Calculated properties

compound	symmetry	system	method	remark	result
CsCaSbCl6	P312, trigonal	(0001) plane strained biaxially by +1%	MACE-MPA-0 (machine-learned potential)	-	strain energy 0.622 meV atom⁻¹; average in-plane normal stress (+ tensile, − compressive) 0.250 GPa
W2Se	C2/m, monoclinic	-	MACE-MPA-0 (machine-learned potential)	-	heat of formation 0.1 eV per atom
BaCa2Sn4	Immm, orthorhombic	-	DFT (PBEsol)	-	DOS near E_F (about ±0.2 eV) 0.472 states/eV per atom; Hill shear modulus 18.61 GPa; aggregate Young's modulus Y (VRH) 47.90 GPa; ν_H 0.287; polycrystalline longitudinal sound velocity 3.462 km/s; polycrystalline transverse sound velocity 1.892 km/s
Li4MnTe4	I-42m	-	PBEsol+SOC	-	magnetic moment 0.3 μ_B/atom
Zr3Ru2Si4	C2/m, monoclinic	-	DFT (r2SCAN)	-	average of the 4 shortest interatomic distances from the Ru site 2.360 angstrom
Sn5SSe5Te4	P3m1, trigonal	-	DFT (r2SCAN)	doubtful: it includes the strain energy of another functional's geometry	heat of formation -0.3 eV per atom
MgSn2P2	R-3m, rhombohedral	-	r2SCAN+D3(BJ)	-	DOS near E_F (about ±0.2 eV) 0.252 states/eV per atom
NiMn2TiO6	R3	-	DFT (r2SCAN)	-	magnetic moment 0.4 μ_B/atom
TaIrCuAl5	P3m1, trigonal	-	DFT (r2SCAN)	-	volume 15 Å^3/atom
NaAu3ZrTe4	Imm2, orthorhombic	-	SevenNet-l3i5 (machine-learned potential)	-	maximum zone-centre phonon frequency ω_max of the modelled cell 231.6 cm^-1; energy relative to the P-43m ordering 63.83 meV atom⁻¹
NbWTe4	-	sheet, uniaxial strain of +2% in the sheet plane, transverse to the shortest primitive vector, no Poisson relaxation	DFT (r2SCAN)	-	average nearest-neighbour interatomic distance 2.752 angstrom; height difference Δz between the highest and lowest atoms 3.742 angstrom; smallest first-neighbour distance of niobium 2.785 angstrom; d_max from Nb to its first coordination shell 2.846 angstrom
In3Al2N2As3	R3m, rhombohedral	(0001) plane strained biaxially by -1.2%	DFT (PBEsol)	-	volume 20 Å^3/atom
YF3	P63/mmc, hexagonal	-	hybrid DFT (HSE06)	-	average electron effective mass 2.36 m0
CeLi2Au3	P4/mmm, tetragonal	-	SevenNet-l3i5 (machine-learned potential)	-	bulk elastic modulus 60 GPa
ScHf3C2Te2	P-6m2, hexagonal	-	DFT (PBEsol)	-	calculated electronic band gap 0.0 eV
ScSbSeTe2	R-3m, rhombohedral	-	rev-vdW-DF2	-	volume 29 Å^3/atom